compound & symmetry & method & result \\
\hline
CuAg₃Zn₄ & P4/mmm & r2SCAN & computed band gap 0.00 eV \\
RbTl₃In₂Br₆ & C2/m & r2SCAN+rVV10 & nearest neighbours (In–Br) 3.28 Å; nearest neighbours (Tl–Br) 3.28 Å; nearest neighbours (Rb–Br) 3.35 Å \\
TaReSi & Ima2 & r2SCAN & colour CIELAB (L*) 79; colour CIELAB (a*) -2; colour CIELAB (b*) 2; colour CIELAB (C*) 3 \\
K₅Pr₄Si₄O₁₆F & I4̄ & r2SCAN & elastic constant (C11) 170 GPa; elastic constant (C12) 63.7 GPa; elastic constant (C13) 60.6 GPa; elastic constant (C33) 171 GPa; elastic constant (C44) 42.7 GPa; elastic constant (C66) 36.1 GPa \\